Calculations on RaBaO2 (P-3m1) with DFT-r2SCAN yield a shallow-acceptor binding energy (hydrogenic effective-mass model) of 4.57 meV, an effective Bohr radius of a hydrogenic acceptor of 15.2 angstrom, a hydrogenic donor binding energy of 1.34 meV, an a_B* of a hydrogen-like donor of 56.3 angstrom and an effective static dielectric constant seen by a point charge of 100.2.

With DFT-r2SCAN, we obtain for SrMg2H6 (P4/mmm, No. 123) a shallow-acceptor binding energy (hydrogenic effective-mass model) of 165.01 meV, an effective Bohr radius of a hydrogenic acceptor of 5.0 angstrom and an effective static dielectric constant seen by a point charge of 8.8.